| Crystal | System | Functional | Remark | Result |
|---|---|---|---|---|
| a-Ga-Zn-O (cation ratio Ga:Zn = 1:5) | Zn atom (with a share of the trapped electrons; neighbours O at 1.94, 1.95 and 1.99 Å; nearest metal Zn at 2.58 Å; 2.07 Å from the defect) at an O vacancy (charge 0; the missing O was bonded to 4 Zn; nearest metals Zn at 1.5 Å, Zn at 1.7 Å, Zn at 2.0 Å, Zn at 2.1 Å and Zn at 2.8 Å) | HSE06 ΔSCF on r2SCAN geometries | not checked against measurements; a learned potential made the glass | ΔEB(Zn 2p) with respect to the pristine-film Zn average 0.45 eV |
| gaseous TiCl3(SMe) | - | PBE0-D3(BJ) | - | μ 2.21 D; HOMO level -7.85 eV; calculated E_gap (HOMO-LUMO) 4.45 eV; E_ZPVE 113.4 kJ/mol; standard molar entropy at 298 K 435 J/(mol K); strongest IR band position (harmonic) 510 1/cm |
| amorphous In-Ga-Zn oxide (In:Ga:Zn = 1:2:1) | O atom (neighbours Ga at 1.82 Å (which has 3 O), Zn at 1.88 Å (4 O), Zn at 2.06 Å (4 O); 3.15 Å from the defect) at an O vacancy (charge +1; the missing O was bonded to 1 In, 2 Ga and 1 Zn; nearest metals Ga at 1.9 Å, Zn at 2.0 Å, In at 2.3 Å, Ga at 2.5 Å and Ga at 3.1 Å) | DFT (r2SCAN) | not checked against measurements; a learned potential made the glass; this form is never the stable one in HSE06 | ¹⁷O Fermi contact term -26.7 MHz; principal ¹⁷O hyperfine coupling constant of smallest magnitude -14.2 MHz; ¹⁷O hyperfine principal value (intermediate in magnitude) -14.5 MHz; largest-magnitude principal value of the ¹⁷O hyperfine tensor -51.5 MHz |
| the reaction SiH2OC(CH3)(CHC(CH3)(O))* → SiHOC(CH3)(CHC(CH3)(O))* + H* on Co/Si-terminated CoSi2(110) | - | rev-vdW-DF2 | this method missed its lab check | forward activation barrier from the adsorbed reactant 0.14 eV |
| bare GaN (10-10) substrate | C atom (in C2H3O2; bonded to 2 O and C) of reacted acetic acid (split into C2H3O2 (on Ga) and H (on N)), adsorption density 1.01 nm⁻² | HSE06 ΔSCF on r2SCAN+rVV10 geometries | not checked against measurements; other products may be lower; less sure, as electrons probably drifted into a level that the hole pulls down | C 1s binding energy shift relative to C bonded to 2 O and C in gas-phase AcOH -1.46 eV |
| gaseous C2F3I⁺ | doublet, cation of: trifluoroiodoethylene | ωB97X-D3(BJ) | - | shortest bond distance r(C–F) 1.270 Å; longest C–F bond distance 1.297 Å; interatomic distance d(C-C) 1.403 Å; d(C-I) 1.989 Å |
| a-InGaZnO₄ at a low density of 4.75 g/cm³ | In atom (bonded to 5 O; 2.56 Å from the defect) at interstitial H (charge +1; as a hydroxyl; nearest metals In at 2.6 Å, In at 2.6 Å, In at 3.0 Å, Ga at 3.0 Å and Zn at 3.3 Å) | LAK on r2SCAN geometries | such values missed their lab check, which had only other elements; a learned potential made the glass; the sign means little, as η is near 1 | QCC C_Q for In-115 229 MHz |
| AbbA BccB-stacked parallel InSe bilayer | +4% in-plane biaxial strain, sites labeled bottom to top, uppercase for anions and lowercase for cations | optB86b-vdW | not checked against measurements; sensitive to the choice of valence shells | perpendicular distance between facing atomic planes of neighbouring layers 2.912 Å |
| Y + Os system (two neutral atoms in free space) | b = 0 trajectory on the lowest electronic state found, as a function of relative translational energy | scalar-relativistic Hartree-Fock | not checked against measurements; lacks spin-orbit coupling, which matters here | distance of closest approach at 3 eV 1.878 Å; distance of closest approach at 10 eV 1.634 Å; distance of closest approach at 30 eV 1.417 Å; distance of closest approach at 100 eV 1.171 Å |
| polar orthorhombic (Pca21) HfO₂ with Sc on 6.25% of the cation sites and W on 3.12% of the cation sites | no applied stress, one SQS realization with cell contents Hf₂₉Sc₂WO₆₄ | r2SCAN+rVV10 | - | average QTAIM atomic charge of Sc 2.14 e; average QTAIM atomic charge of Hf 2.73 e; average QTAIM atomic charge of W 3.14 e; average QTAIM atomic charge of O -1.35 e |
| the gas-phase dissociative ionization e⁻ + MoCp → Mo⁺ + Cp + 2 e⁻ | - | B2GP-PLYP-D3(BJ)//ωB97X-D3(BJ) | not checked against measurements | minimum energy thermochemically required for the reaction at 0 K 9.45 eV |
| clean (0001) surface of ruthenium | reaction HfCp(NMe2)3 → Hf(C5H5)(NMe2)2* + NMe2* (HfCp(NMe2)3 = (cyclopentadienyl)tris(dimethylamido)hafnium) at a full inhibitor layer of 1,2,4-triazole (bound by triazole → C2H3N3*; 3.8 per nm²), slab cell with a surface area of 1.57 nm² | optB88-vdW//r2SCAN+rVV10 | not checked against measurements; a structure isn't fully relaxed; from a constrained structure, not a true saddle; the inhibitors move aside, over an unknown barrier | ΔE‡ relative to the separated reactants 1.95 eV; Ea from the adsorbed state 3.04 eV; change in transition-state energy on inhibition, inhibited minus uninhibited, most favourable site on each surface 3.65 eV |
| CHOH on CH₂CHCH₂/Rh(111) at a precoverage of 3.0 CH₂CHCH₂/nm² | lateral cell area: 1.01 nm² | RPBE//rev-vdW-DF2 | the same calculation in rev-vdW-DF2 missed its lab check on clean surfaces | E_f [CH₄(g)/H₂O(g)/H₂(g) reference] 2.29 eV; change in adsorption energy relative to the clean surface (positive = weaker binding) 0.38 eV |
| gas-phase reaction MoOBr4 + NH3 → MoOBr3(NH2) + HBr | - | PBE0-D3(BJ) | not checked against measurements | reaction enthalpy change, ΔH_rxn (298 K) 31.6 kJ/mol; reaction entropy change at 298 K, 1 bar 13 J/(mol K) |
| gaseous PtH2(acac)2 | acac: acetylacetonate | ωB97X-D3(BJ) | - | μ 2.89 D |
| wurtzite AlN | Mgᵢ, in the most stable geometry along its diffusion pathway | hybrid DFT (HSE06) | a rival form or path lies close; not checked against measurements | relaxation volume of the defect with charge +2, electron chemical potential at the VBM 9.3 Å3; ΔV_rel (q = +2, EF = EC) 23.3 Å3 |